Task: estimate the PBE0-D3(BJ) on r²SCAN+rVV10 geometries result for the reaction S-S + H2O → S-OH + H-S of one molecule with one S-S bond in amorphous GeS2 (at one 2.02 Å bond picked as typical, with the attacked S bonded to 1 S and 1 Ge, and the leaving S to 1 S and 1 Ge at an angle of 105° to the bond) (remark: barely checked against measurements; a learned potential made the glass; probably about 0.2 eV too low, to judge by coupled cluster on molecules; the highest of 2 saddles).
Answer: transition-state energy relative to the gas-phase molecule and pristine glass 2.67 eV and transition-state energy above the molecule's lowest state beside the bond 2.99 eV

Task: estimate the HSE06-D3(BJ)//r²SCAN+rVV10 result for the reaction PH3(g) → PH2* + H* (dissociative adsorption) at two neighbouring top atoms (bare C and bare C) on otherwise hydrogen-terminated diamond(111) (in-plane supercell area 0.88 nm²) (remark: r2SCAN+rVV10 missed its lab check on barriers; a spin crossing wasn't calculated; a structure isn't fully relaxed; its electronic state is in doubt).
Answer: apparent barrier referenced to separated reactants -0.26 eV

Q: What does RPBE//r²SCAN+rVV10 give for the etch step (*Ge)2(*GeBr)GeBr + Cl(g) → (*Ge)2GeBrCl + *GeBr• (Cl• breaking the Ge-Ge dimer bond) on (2×1)-reconstructed Ge(100) carrying one Br on every dimer atom (1.28 nm² slab cell) (remark: r2SCAN+rVV10 missed its lab check on barriers; a barrierless path may exist; semilocal DFT tends to lower or remove radicals' barriers; without the halogen atom's spin-orbit coupling)?
A: The energy of the TS referenced to the separated reactants is -0.56 eV.

Task: estimate the PBE0-D3(BJ) on r²SCAN+rVV10 geometries result for the reaction Si-CH3 + CH3OH → Si-OCH3 + CH4 of one molecule with one Si-CH3 bond in organosilicate glass (SiCOH) with one methyl group to three Si (modelled as Si30C10O55H30) (at one 1.84 Å bond picked as typical, with the attacked Si bonded to 3 O and 1 C, and the leaving C to 3 H and 1 Si at angles of 109°, 111° and 112° to the bond) (remark: barely checked against measurements; the glass is a bond-switching model; probably about 0.2 eV too low, to judge by coupled cluster on molecules).
Answer: transition-state energy relative to the gas-phase molecule and pristine glass 1.67 eV and transition-state energy above the molecule's lowest state beside the bond 2.02 eV

Task: estimate the HSE06-D3(BJ)//r²SCAN+rVV10 result for the etch step (*Ge)(*Si)(*SiCl)GeCl + Cl(g) → (*Si)(*SiCl)GeCl2 + *Ge• (Cl• breaking the Ge-Ge back bond) on Si₀.₅Ge₀.₅(100) 2×1 with a single Cl bonded to each dimer atom (at a site where one Ge atom starts bonded to Cl at 2.16, Si at 2.41, Si at 2.47, Ge at 2.44 Å, 1.22 nm² cell) (remark: this method missed its lab check on barriers; its electronic state is in doubt; one random arrangement of the alloy; other bonds change too; semilocal DFT tends to lower or remove radicals' barriers; the saddle may be that of another motion; without the halogen atom's spin-orbit coupling).
Answer: energy of the TS referenced to the separated reactants -0.21 eV

Task: estimate the r²SCAN on r²SCAN+rVV10 geometries result for the reaction Ti-O + CH3OH → Ti-OCH3 + H-O of one molecule with one Ti-O bond in a-TiO₂ (site-averaged over 3 representative bonds) (remark: barely checked against measurements; a learned potential made the glass; probably about 0.2 eV too low, to judge by coupled cluster on molecules; the search is unsure in glasses with a metal; at some sites the attacked bond doesn't fully break; at some sites a higher saddle may lie on the way).
Answer: transition-state energy relative to the gas-phase molecule and pristine glass 4.14 eV

Task: estimate the rev-vdW-DF2 on r²SCAN+rVV10 geometries result for the reaction Si-O + H2 → Si-H + H-O of one molecule with one Si-O bond in amorphous Al2SiO5 (mean over 3 typical bonds) (remark: barely checked against measurements; a learned potential made the glass; probably about 0.2 eV too low, to judge by coupled cluster on molecules; the search is unsure in glasses with a metal; at some sites the attacked bond doesn't fully break).
Answer: transition-state energy relative to the gas-phase molecule and pristine glass 2.70 eV and transition-state energy above the molecule's lowest state beside the bond 2.59 eV

Task: estimate the r²SCAN+rVV10 result for the reaction Si-C + CH3OH → Si-OCH3 + H-C of one molecule with one Si-C bond in amorphous Si₄₀O₄₀N₁₈C₁₀H₁₄ cell representing SiOCN with 11 at.% H (at a representative 1.86 Å Si–C bond, attacked Si coordinated by 2 O, 1 N and 1 C, leaving C by 2 H and 2 Si at 109°, 110° and 112° to the bond) (remark: barely checked against measurements; the glass is a bond-switching model; probably about 0.2 eV too low, to judge by coupled cluster on molecules).
Answer: transition-state energy relative to the gas-phase molecule and pristine glass 2.24 eV and transition-state energy above the molecule's lowest state beside the bond 3.05 eV

Q: What does r²SCAN on r²SCAN+rVV10 geometries give for the reaction Si-O + NH3 → Si-NH2 + H-O of one molecule with one Si-O bond in amorphous SiOₓ with x = 1.5 (modelled as Si44O66) (at one 1.63 Å bond picked for a low product, with the attacked Si bonded to 4 O, and the leaving O to 2 Si at an angle of 153° to the bond) (remark: barely checked against measurements; the glass is a bond-switching model; probably about 0.2 eV too low, to judge by coupled cluster on molecules)?
A: The transition-state energy relative to the gas-phase molecule and pristine glass is 1.07 eV and the transition-state energy above the molecule's lowest state beside the bond is 1.23 eV.

Task: estimate the RPBE//r²SCAN+rVV10 result for the etch step (*N)2(*NH)SiF + HCl(g) → (*N)(*NH)SiClF + *NH (HCl breaking the Si-N back bond (to *N)) on amorphous Si₃N₄ slab bearing 4.3 NH₂ and 4.3 NH per square nanometer of surface (at the Si atom initially bonded to one F (1.61 Å) and three N (1.70, 1.78, 1.82 Å), 1.78 Å bond cleaved, 1.16 nm² surface cell) (remark: r2SCAN+rVV10 missed its lab check on barriers; a higher saddle may lie on the way; its edge-sharing tetrahedra may be unusually reactive; one patch of a glass that a learned potential made; one site of one small amorphous model; the saddle covers only part of the step; the surface is metastable, as it has a lower form).
Answer: ΔE‡ measured from the separated reactants 0.80 eV and Ea (reverse) 1.06 eV

Task: estimate the r²SCAN+rVV10 result for the reaction O-H* + GaMe3 → O-GaMe2* + CH4 (first ligand exchange) on hydroxylated m-HfO₂(-111) (2.3 terminal OH, 2.3 bridging OH and 2.3 H₂O per nm²) (in-plane supercell area 1.31 nm²) (remark: this method missed its lab check on barriers).
Answer: apparent barrier referenced to separated reactants -0.38 eV and reverse reaction barrier relative to the adsorbed product state 1.97 eV

Q: What does PBE0-D3(BJ) on r²SCAN+rVV10 geometries give for the reaction Si-Si + HCl → Si-Cl + H-Si of one molecule with one Si-Si bond in a-SiOₓ (x = 1.75, Si₄₀O₇₀ model) (lowest identified by screening such bonds) (remark: barely checked against measurements; the glass is a bond-switching model; probably about 0.2 eV too low, to judge by coupled cluster on molecules)?
A: The transition-state energy relative to the gas-phase molecule and pristine glass is 1.10 eV.

Task: estimate the r²SCAN+rVV10 result for the reaction Si-O + HBr → Si-Br + H-O of one molecule with one Si-O bond in amorphous SiO₂ network averaging 1/6 OH group per Si atom (model stoichiometry Si₃₆O₇₅H₆) (lowest identified by screening such bonds) (remark: barely checked against measurements; the glass is a bond-switching model; probably about 0.2 eV too low, to judge by coupled cluster on molecules; a higher saddle may lie on the way).
Answer: transition-state energy relative to the gas-phase molecule and pristine glass 0.63 eV

Task: estimate the rev-vdW-DF2 on r²SCAN+rVV10 geometries result for the reaction Ga-O + H2S → Ga-SH + H-O of one molecule with one Ga-O bond in a-Ga₂O₃ (at a typical Ga–O–Ga linkage of 126°, breaking bond 1.85 Å, target Ga bonded to 5 O, leaving O to 2 Ga) (remark: barely checked against measurements; a learned potential made the glass; other bonds change too; probably about 0.2 eV too low, to judge by coupled cluster on molecules; the search is unsure in glasses with a metal; the attacked bond doesn't fully break).
Answer: transition-state energy relative to the gas-phase molecule and pristine glass 2.17 eV and transition-state energy above the molecule's lowest state beside the bond 0.50 eV

Q: What does r²SCAN+rVV10 give for the reaction W-O + NH3 → W-NH2 + H-O of one molecule with one W-O bond in amorphous WO3 (mean over 3 typical bonds) (remark: barely checked against measurements; a learned potential made the glass; its cells are open ones, with large voids; probably about 0.2 eV too low, to judge by coupled cluster on molecules; the search is unsure in glasses with a metal; at some sites the attacked bond doesn't fully break)?
A: The transition-state energy relative to the gas-phase molecule and pristine glass is 0.68 eV.

Task: estimate the HSE06-D3(BJ)//r²SCAN+rVV10 with a CCSD(T) cluster correction result for the etch step (*O)SiF3 + HF(g) + H2O(g) → *OH + H2O(g) + SiF4(g) (HF breaking the last Si-O back bond, with H2O as the proton's relay; once the site has reacted with 2 HF) on α-cristobalite SiO₂(101) with 4.9 NH₂ per nm² (A_cell = 1.63 nm²) (remark: r2SCAN+rVV10 missed its lab check on barriers; a higher saddle may lie on the way; a lower path may exist; the saddle covers only a later part of the step; the surface is metastable, as it has a lower form).
Answer: ΔE‡ measured from the separated reactants -0.10 eV

Q: What does rev-vdW-DF2 on r²SCAN+rVV10 geometries give for the reaction Zr-O + H2S → Zr-SH + H-O of one molecule with one Zr-O bond in a-ZrO₂ (for one representative 2.18 Å Zr–O bond, attacked Zr coordinated by 7 O, leaving O by 3 Zr, at 102° and 103° to the breaking bond) (remark: barely checked against measurements; a learned potential made the glass; other bonds change too; probably about 0.2 eV too low, to judge by coupled cluster on molecules; the search is unsure in glasses with a metal; the attacked bond doesn't fully break; a higher saddle may lie on the way)?
A: The transition-state energy relative to the gas-phase molecule and pristine glass is 3.98 eV and the transition-state energy above the molecule's lowest state beside the bond is 0.54 eV.

Task: estimate the rev-vdW-DF2 on r²SCAN+rVV10 geometries result for the reaction Ge-Ge + H2O → Ge-OH + H-Ge of one molecule with one Ge-Ge bond in a-GeSe (lowest identified by screening such bonds) (remark: barely checked against measurements; a learned potential made the glass; probably about 0.2 eV too low, to judge by coupled cluster on molecules).
Answer: transition-state energy relative to the gas-phase molecule and pristine glass 0.34 eV

Task: estimate the PBE0-D3(BJ) on r²SCAN+rVV10 geometries result for the reaction Si-C + CH3OH → Si-OCH3 + H-C of one molecule with one Si-C bond in amorphous hydrogenated silicon carbide (a-SiC:H) containing 42 at.% hydrogen (Si₄₀C₄₄H₆₀ model) (at one Si–C bond, 1.91 Å long, picked to give a low transition state, the attacked Si bound to 1 H and 3 C and the leaving C bound to 1 H and 3 Si at 101°, 103° and 131° to the bond) (remark: barely checked against measurements; the glass is a bond-switching model; probably about 0.2 eV too low, to judge by coupled cluster on molecules).
Answer: transition-state energy relative to the gas-phase molecule and pristine glass 1.36 eV and transition-state energy above the molecule's lowest state beside the bond 1.16 eV

Q: What does PBE0-D3(BJ) on r²SCAN+rVV10 geometries give for the reaction Si-O + H2S → Si-SH + H-O of one molecule with one Si-O bond in a-SiOC (9 at.% C, H-free, Si₄₂C₁₀O₆₄ supercell) (site-averaged over 3 representative bonds) (remark: barely checked against measurements; the glass is a bond-switching model; probably about 0.2 eV too low, to judge by coupled cluster on molecules; at some sites a higher saddle may lie on the way)?
A: The transition-state energy relative to the gas-phase molecule and pristine glass is 2.26 eV and the transition-state energy above the molecule's lowest state beside the bond is 2.77 eV.

Task: estimate the r²SCAN+rVV10 result for the reaction Zr-O + H2 → Zr-H + H-O of one molecule with one Zr-O bond in a-Zr₂Al₂O₇ (one Zr–O bond (2.12 Å, chosen for a low saddle-point energy), Zr under attack 6-fold coordinated by O, leaving O shared by 2 Al and 1 Zr at 108° and 130° to the bond) (remark: barely checked against measurements; a learned potential made the glass; probably about 0.2 eV too low, to judge by coupled cluster on molecules; the search is unsure in glasses with a metal; the attacked bond doesn't fully break).
Answer: transition-state energy relative to the gas-phase molecule and pristine glass 1.15 eV and transition-state energy above the molecule's lowest state beside the bond 0.78 eV

Task: estimate the r²SCAN+rVV10 result for the reaction Y-O + NH3 → Y-NH2 + H-O of one molecule with one Y-O bond in a-Y₂O₃ (one Y–O bond (2.12 Å, chosen for a low saddle-point energy), Y under attack 5-fold coordinated by O, leaving O 4-fold by Y at 96°, 98° and 160° to the bond) (remark: barely checked against measurements; a learned potential made the glass; other bonds change too; probably about 0.2 eV too low, to judge by coupled cluster on molecules; the search is unsure in glasses with a metal; the attacked bond doesn't fully break).
Answer: transition-state energy relative to the gas-phase molecule and pristine glass -0.21 eV

Q: What does r²SCAN+rVV10 give for the reaction Hf-O + H2 → Hf-H + H-O of one molecule with one Hf-O bond in a-HfAl₂O₅ (one typical site: 2.11 Å bond, attacked Hf with 7 O neighbors, leaving O with 2 Al and 1 Hf neighbors, angles to the bond 100° and 101°) (remark: barely checked against measurements; a learned potential made the glass; other bonds change too; probably about 0.2 eV too low, to judge by coupled cluster on molecules; the search is unsure in glasses with a metal; the attacked bond doesn't fully break)?
A: The transition-state energy relative to the gas-phase molecule and pristine glass is 2.55 eV and the transition-state energy above the molecule's lowest state beside the bond is 1.64 eV.

Q: What does r²SCAN on r²SCAN+rVV10 geometries give for the reaction Si-O + H2S → Si-SH + H-O of one molecule with one Si-O bond in P-doped amorphous SiO2 (PSG) with eight Si atoms for every P atom (simulation cell Si₃₂P₄O₇₄) (at a typical Si–O–Si linkage of 158°, breaking bond 1.61 Å, target Si bonded to 4 O, leaving O to 2 Si) (remark: barely checked against measurements; the glass is a bond-switching model; probably about 0.2 eV too low, to judge by coupled cluster on molecules)?
A: The transition-state energy relative to the gas-phase molecule and pristine glass is 2.69 eV and the transition-state energy above the molecule's lowest state beside the bond is 2.56 eV.

Task: estimate the r²SCAN+rVV10 result for the reaction Ge-Se + HBr → Ge-Br + H-Se of one molecule with one Ge-Se bond in amorphous GeSe2 (at one 2.65 Å bond picked as typical, with the attacked Ge bonded to 3 Se, and the leaving Se to 3 Ge at angles of 97° and 105° to the bond) (remark: barely checked against measurements; a learned potential made the glass; probably about 0.2 eV too low, to judge by coupled cluster on molecules; the attacked bond doesn't fully break).
Answer: transition-state energy relative to the gas-phase molecule and pristine glass 1.06 eV and transition-state energy above the molecule's lowest state beside the bond 0.99 eV

Q: What does rev-vdW-DF2 on r²SCAN+rVV10 geometries give for the reaction Si-O + NH3 → Si-NH2 + H-O of one molecule with one Si-O bond in a-Y₂Si₂O₇ (single reaction site chosen for low E_product, 1.65 Å bond, first shell of attacked Si: 4 O, of leaving O: 1 Si and 2 Y, θ at O = 92° and 122° relative to the bond) (remark: barely checked against measurements; a learned potential made the glass; other bonds change too; probably about 0.2 eV too low, to judge by coupled cluster on molecules; the search is unsure in glasses with a metal)?
A: The transition-state energy relative to the gas-phase molecule and pristine glass is 2.14 eV.

Task: estimate the RPBE//r²SCAN+rVV10 result for the reaction O-H* + SnMe(NMe2)3 → O-Sn(NMe2)3* + CH4 (first ligand exchange) on hydroxylated rutile SnO₂(110) at terminal and bridging OH coverages of 4.7 and 4.7 per nm² (in-plane supercell area 1.29 nm²) (remark: r2SCAN+rVV10 missed its lab check on barriers; a barrierless path may exist; a lower path may exist; sensitive to the slab's thickness).
Answer: apparent barrier referenced to separated reactants 2.47 eV

Q: What does rev-vdW-DF2 on r²SCAN+rVV10 geometries give for the reaction Si-O + NH3 → Si-NH2 + H-O of one molecule with one Si-O bond in a-Hf₂Si₂O₅N₂ (reacting bond Si–O, d = 1.59 Å, one site picked for a low TS, attacked Si: 3 O, 1 N neighbours, leaving O: 1 Si, 1 Hf neighbours at 132° to the bond) (remark: barely checked against measurements; a learned potential made the glass; other bonds change too; probably about 0.2 eV too low, to judge by coupled cluster on molecules; the search is unsure in glasses with a metal; the highest of 3 saddles)?
A: The transition-state energy relative to the gas-phase molecule and pristine glass is 0.52 eV.

Task: estimate the r²SCAN on r²SCAN+rVV10 geometries result for the reaction Si-O + HF → Si-F + H-O of one molecule with one Si-O bond in a-Na₂Si₂O₅ (at a typical Si–O–Si linkage of 162°, breaking bond 1.61 Å, target Si bonded to 4 O, leaving O to 2 Si) (remark: barely checked against measurements; a learned potential made the glass; other bonds change too; probably about 0.2 eV too low, to judge by coupled cluster on molecules; the search is unsure in glasses with a metal; leaves out any barrier to the bond's final parting; a higher saddle may lie on the way).
Answer: transition-state energy relative to the gas-phase molecule and pristine glass 0.95 eV

Q: What does r²SCAN+rVV10 give for the reaction Zn-O + H2 → Zn-H + H-O of one molecule with one Zn-O bond in a-ZnSnO₃ (one representative bond, r = 2.07 Å, attacked atom Zn (neighbors O ×4), leaving atom O (neighbors Zn ×3, Sn ×1, angles to the bond 80°/109°/125°)) (remark: barely checked against measurements; a learned potential made the glass; other bonds change too; probably about 0.2 eV too low, to judge by coupled cluster on molecules; the search is unsure in glasses with a metal; reducing the cations instead may be far more favourable; the energy may include a settling of the glass; a higher saddle may lie on the way)?
A: The transition-state energy relative to the gas-phase molecule and pristine glass is 1.78 eV.

Task: estimate the r²SCAN+rVV10 result for the etch step (*Si)2(*SiI)SiI + I(g) → Si-I-Si, with the radical bridging the two atoms whose bond has parted (I• breaking the Si-Si back bond) on (2×1)-reconstructed Si(100) carrying one I on every dimer atom (1.18 nm² slab cell) (remark: this method missed its lab check on barriers; a higher saddle may lie on the way; a lower path may exist; includes the strain of a crowded layer; its electronic state is in doubt; semilocal DFT tends to lower or remove radicals' barriers; the saddle may be that of another motion; without the halogen atom's spin-orbit coupling).
Answer: energy of the TS referenced to the separated reactants 0.99 eV

Q: What does r²SCAN+rVV10 give for the reaction O-H* + Ni(acac)2 → O-Ni(acac)* + Hacac (first ligand exchange) on hydroxylated α-Al₂O₃(0001) surface (15.3 bridging OH nm⁻²) (in-plane supercell area 1.37 nm²) (remark: this method missed its lab check on barriers; a spin crossing wasn't calculated)?
A: The apparent barrier referenced to separated reactants is -0.69 eV and the reverse reaction barrier relative to the adsorbed product state is 0.31 eV.